First-principles data

r2SCAN gives a Ga atom (bonded to 4 O; to 5 O without the defect; 2.39 Å from the defect) at an O vacancy (charge 0; the missing O was bonded to 3 Ga; nearest metals Ga at 1.7 Å, Ga at 1.9 Å, Ga at 2.4 Å, Ga at 2.8 Å and Zn at 3.3 Å) in a-InGaZnO₄ (cooling rate 3 K/ps) (remark: such values missed their lab check; a learned potential made the glass) a ⁷¹Ga quadrupole coupling constant (C_Q) of 31.4 MHz and an asymmetry η_Q of the quadrupole coupling tensor of 0.38.